LAK on r2SCAN geometries run on amorphous InGaZnO4 of low density (5.53 g/cm³), O atom (bonded to 1 In, 1 Ga and 2 Zn at 1.84 to 2.29 Å), defect-free, quenched sample 6 (remark: such values missed their lab check; a learned potential made the glass) finished: ¹⁷O NMR quadrupolar coupling parameter C_Q = -2.82 MHz
PBEsol run on a single Ru adatom on Mo(100) (remark: the same calculation in r2SCAN+rVV10 missed its lab check on metal adatoms; a lower site may have been missed) finished: ΔE_ads from the free atom (negative = exothermic) = -7.585 eV